Computed values

Q: What does DFT-PBEsol give for Cd2ZnTe3 (P3m1) (-1.2% biaxial strain in the (0001) plane)?
A: The mean atomic volume is 31.7 Å3/atom.

Q: What does DFT-PBEsol give for PdPtNb$_6$ (#123) (on the lattice of W6PtPd)?
A: The density of states within about 0.2 eV of the Fermi energy is 1.172 states/eV per atom.